We ran r2SCAN+D3(BJ) on Sb2AsTeS (C2/m, monoclinic) and found that its excess enthalpy over a mechanical mixture of C2/m Sb2AsS2 and C2/m Sb2AsTe2 is 0.824 meV atom⁻¹.